Calculations on an O atom (bonded to 1 In, 1 Ga and 2 Zn; 3.40 Å from the defect) at an O vacancy (charge +2; the missing O was bonded to 3 In; nearest metals In at 2.1 Å, In at 2.2 Å, In at 2.2 Å, Zn at 3.0 Å and In at 3.2 Å) in a-InGaZnO4 with DFT-r2SCAN (remark: not checked against measurements; a learned potential made the glass; without the cell's charged background, about 0.2 eV higher per unit of positive charge; with the core hole its sign may differ) yield an initial-state O 1s core-level binding energy shift relative to the O average in the defect-free film of 0.80 eV and an initial-state chemical shift of the O 1s XPS binding energy from the same atom's defect-free value of -0.09 eV.